formula  case  functional  remark  result
H3PO4-induced Si–O scission of Si(OSiH3)2(NH2)-OSiH3 (SiON cluster model) in water  microsolvated by 3 extra waters, 1 mol/L etchant, associative route  LC-ωPBE-D3(BJ)/SMD//B3LYP-D4  this method missed its lab check  Gibbs free energy of the intermediate (adduct) relative to the separated reactants at 25 °C -24.1 kJ/mol
Ga–O bond cleavage in Ga(OH)2(H2O)-OGa(OH)2(H2O) (Ga2O3 cluster model) by acetic acid in aqueous solution  3 additional explicit water molecules, 1 M etchant, pathway in which the metal first binds the incoming group  r²SCAN-D4/SMD//B3LYP-D4  this method missed its lab check; includes the metal's uptake of water; the metal may hold too few waters; forms with a further bridge, which can be much lower, were left out  Gibbs free energy of the intermediate (bond intact, new non-water ligand on the metal) relative to the separated reactants at 25 °C -40.5 kJ/mol; ΔG of the product complex vs. separated reactants (25 °C) -19.7 kJ/mol
breaking of the Si-O bond in a cluster model of SiO2, Si(OH)3-OSiF3, on reaction with H3PO4 in the aqueous phase  microsolvated by 3 extra waters, 1 mol/L etchant, associative route  ωB97M-V/SMD//B3LYP-D4  this method missed its lab check  Gibbs free energy of the intermediate (adduct) relative to the separated reactants at 25 °C 29.2 kJ/mol
aqueous cleavage of the Si-O bond of SiF3-OSO2OH (a cluster model of SiO2 in sulfuric acid) by HF  microsolvated by 3 extra waters, 1 mol/L etchant, associative route  PBE0-D3(BJ)/SMD//B3LYP-D4  this method missed its lab check  Gibbs free energy of the intermediate (adduct) relative to the separated reactants at 25 °C -65.1 kJ/mol; ΔG of the product complex vs. separated reactants (25 °C) -63.8 kJ/mol
aqueous cleavage of the Si-O bond of Si-OH at a corner of the cage Si4O6, whose other corners bear H (a cluster model of SiO2) by F⁻  microsolvated by 3 extra waters, 1 mol/L etchant, associative route  ωB97M-V/SMD//B3LYP-D4  this method missed its lab check  Gibbs free energy of the intermediate (adduct) relative to the separated reactants at 25 °C -1.9 kJ/mol; G_rel of transition state 2 (H transfer and Si–O bond rupture, 25 °C, zero at the isolated reactants) 108.4 kJ/mol; ΔG of the product complex vs. separated reactants (25 °C) 105.5 kJ/mol
Cl⁻ attack on an Al(OH)2(H2O)-OAl(OH)2(H2O) cluster representing Al2O3 with Al–O bond rupture in aqueous medium  3 additional explicit water molecules, 1 M etchant, pathway in which the metal first binds the incoming group  PBE0-D3(BJ)/SMD//B3LYP-D4  this method missed its lab check; includes the metal's uptake of water; the metal may hold too few waters; forms with a further bridge, which can be much lower, were left out  Gibbs free energy of the intermediate (bond intact, new non-water ligand on the metal) relative to the separated reactants at 25 °C 1.0 kJ/mol; ΔG of the product complex vs. separated reactants (25 °C) 9.8 kJ/mol
oxidation of Ge(OH)3–SnH3 (GeSn model cluster) at the Ge–Sn bond by CH3COOOH(aq)  3 extra explicit H2O, [etchant] = 1 M, multistep oxidation pathway  PBE0-D3(BJ)/SMD//B3LYP-D4  this method missed its lab check  Gibbs free energy of the intermediate (adduct) relative to the separated reactants at 25 °C 39.0 kJ/mol; Gibbs free energy of TS2 relative to the free reactants at 25 °C (Sn–O forms, Ge–Sn breaks, O–O breaks and 2 H transfers) 81.9 kJ/mol